Simulation summary

Sn3SiC2 (space group P1), at 5 GPa
functional: r2SCAN
density of states N(E) averaged over approximately EF ± 0.2 eV: 0.110 states/eV per atom